formula	symmetry	case	theory	remark	result
C14H14Cl2N2O4Pt	C2/c	external pressure of 6 GPa	optB88-vdW	-	computed min. direct gap 2.146 eV
B5AlN4P2	R3	-0.5% biaxial strain in the (0001) plane	AM05	-	computed min. direct gap 2.507 eV
Ta2GaSe2	R-3m	(0001)-plane biaxial strain: -0.75%	r2SCAN+D3(BJ)	-	cell volume per atom 19.3 Å3/atom
NbW3Se7Te	P3m1	-3% uniaxial strain along [1-100]	r2SCAN+D3(BJ)	-	mean ε_trans 0.690 %
Ba2SrS3	P-3m1	-	r2SCAN+D3(BJ)	doubtful: it includes the strain energy of another functional's geometry	enthalpy of formation -2.51 eV per atom
MgY2FeO6	C2/m	at 6 GPa	GGA-PBEsol	-	unit-cell parameter a 9.045 Å; lattice parameter b 5.193 Å; lattice parameter c 5.306 Å; crystal density 5.728 g cm⁻³; mean nearest-neighbour distance 1.935 Å; mean bond length between the Y site and its 5 nearest neighbours 2.275 Å
Hg4SSeTe2	Ama2	-	PET-OMat-S+D3(BJ) (machine-learned potential)	-	enthalpy of formation -0.12 eV per atom
ytterbium(II) selenide	Pm-3m	using the PuSe cell parameters	GGA-PBEsol	-	mean nearest-neighbour distance 3.045 Å; mean bond length between the Yb site and its 8 nearest neighbours 3.045 Å